Computed values

N12-SX predicts that FrKNaBi [P-3m1] (remark: doubtful: the gap is so narrow that the bands may be crossed or inverted) has a calculated E_g of 0.14 eV.
hybrid DFT (HSE06) gives ordered Cd₀.₂Mg₀.₂Zn₀.₆O [P1] a calculated E_g of 2.44 eV.
DFT (PBEsol) predicts that Mg₃La₃NiPd₂ [P-62m] has a calculated E_g of 0.00 eV.
hybrid DFT (HSE06) gives ordered Cs₂Cd₀.₅Zn₀.₅Ge [C2/m] (+3% biaxial strain in the (001) plane, other dimensions held) a calculated E_g of 0.73 eV.
DFT (PBEsol) gives CsCl-type CoSi [Pm-3m] (-4.5% biaxial strain in the (001) plane) a calculated E_g of 0.00 eV.
DFT (PBEsol) gives CsFeI₃ [P6₃/mmc] (no spin) a calculated E_g of 0.18 eV.
hybrid DFT (HSE06) predicts that TiAg₈ [I4/mmm] (remark: doubtful: the cell isn't fully relaxed) has a calculated E_g of 0.00 eV.
hybrid DFT (HSE06) predicts that Na₂TeF₆ [P312] has a calculated E_g of 4.90 eV.
DFT (LDA) predicts that C₁₀H₉NO₂ [P2₁] has a calculated E_g of 2.74 eV.
hybrid DFT (HSE06) predicts that VWSe₃Te [C2/m] has a calculated E_g of 0.00 eV.
hybrid DFT (HSE06) gives BaSiO₃ [R-3m] (+1.5% biaxial strain in the (0001) plane) a calculated E_g of 4.98 eV.
SOGGA11-X predicts that Mn₂GeBr₆ [P-31m] has a calculated E_g of 5.64 eV.
HSE06+D3(BJ) gives C₁₀H₄Cl₄N₂O₂ [C2/c] (at 3 GPa) a calculated E_g of 3.37 eV.
DFT (PBEsol) predicts that 1T-TaS₂ has a calculated E_g of 0.00 eV.
DFT (r2SCAN) gives ordered In₀.₅Al₀.₅S [C2/c] a calculated E_g of 0.89 eV.
DFT (PBEsol) predicts that Cu₂CdSiS₂Se₂ [C2] (+0.75% shear strain between [100] and [010]) has a calculated E_g of 0.67 eV.